Simulation summary

compound, space group, system, theory, remark, result
baddeleyite-type HfO2, -, substitutional In on the Hf site adjacent to substitutional S on the O site (InHf–SO), HSE06, In_Hf–S_O(+7) may not be converged; the host may rearrange around In_Hf(+1); S_O(+8) may not be converged; a level of In_Hf–S_O may be missing, complex binding energy (positive means attraction) for Fermi level at the host's own trapped hole's level 1.24 eV
MgO, Fm-3m, vacancy of O next to interstitial H, HSE06, -, complex binding energy (positive means attraction) for (V_O–H_i)^{•••} from V_O^{••} + H_i^{•} -0.74 eV
h-BN, P63/mmc, C on N's site next to a vacancy of B, HSE06, C_N–v_B(-3) may not be converged; C_N–v_B can rearrange into a lower defect; v_B can rearrange into a lower defect, complex binding energy (positive means attraction) for (C_N–V_B)′′′ from C_N′ + V_B′′ -0.87 eV
monoclinic ZrO2, P21/c, Ga on Zr's site next to Ti on Zr's site, HSE06, the host may rearrange around Ga_Zr–Ti_Zr(+1); the host may rearrange around Ga_Zr(+1), complex binding energy (positive means attraction) for (Ga_Zr–Ti_Zr)^{•} from Ga_Zr^{•} + Ti_Zr^{×} 0.32 eV
wurtzite ZnO, P63mc, Ga on Zn's site next to interstitial H, HSE06, -, complex binding energy (positive means attraction) for Fermi energy at the valence band edge -0.53 eV; complex binding energy (positive means attraction) for Fermi energy at mid-gap -0.53 eV; complex binding energy (positive means attraction) for Fermi energy at the conduction band edge -0.53 eV; complex binding energy (positive means attraction) for neutral defects -0.53 eV
alpha-quartz SiO2, P3221, C on Si's site next to F on O's site, HSE06, some electrons of C_Si(-2) may be the host's own; the host may rearrange around C_Si(-2), complex binding energy (positive means attraction) for Fermi energy at the conduction band edge 0.60 eV
AlN, -, substitutional O on the N site adjacent to substitutional O on the N site (ON–ON), HSE06, -, complex binding energy (positive means attraction) for Fermi energy at the valence band edge -0.56 eV; complex binding energy (positive means attraction) for Fermi energy at mid-gap -0.56 eV; complex binding energy (positive means attraction) for Fermi energy at the conduction band edge 0.57 eV; complex binding energy (positive means attraction) for neutral defects 1.53 eV
alpha-Al2O3, "R-3c, no. 167", substitutional Ga on the Al site adjacent to interstitial O (Ga_Al–O_i), PBE0, some electrons of Ga_Al–O_i(-4) may be the host's own; Ga_Al–O_i(-4) may not be converged; some electrons of Ga_Al(-2) may be the host's own, complex binding energy (positive means attraction) for (Ga_Al–O_i)′′′′ from Ga_Al′′ + O_i′′ 0.05 eV